First-principles data

Task: estimate the DFT-r2SCAN result for an In atom (neighbours O at 2.07, 2.11, 2.12, 2.15 and 2.24 Å; nearest metal Zn at 3.02 Å; 4.77 Å from the defect) at an O vacancy (charge +1; the missing O was bonded to 1 In and 3 Ga; nearest metals Ga at 2.0 Å, Ga at 2.3 Å, Ga at 2.4 Å, In at 2.5 Å and Ga at 3.7 Å) in amorphous InGaZnO4 (remark: a learned potential made the glass; it may ionize in a larger cell; this form is never the stable one in HSE06).
Answer: spin-up minus spin-down s-electron count in the atomic PAW sphere 0.010 electrons, p contribution to the atom's net spin in its projector augmented-wave (PAW) sphere 0.002 electrons and d-orbital spin population in the atom's PAW sphere 0.000 electrons